Computed values

We ran PBE+D3 on an ultrathin sheet of Sb2S3 [R-3m] (1 ML) and found that its electron affinity is 4.90 eV.